{"compound": "CsFeO4", "space_group": "Pnma", "method": "r²SCAN, contact part", "Fermi contact hyperfine field at Fe [T]": 3.3}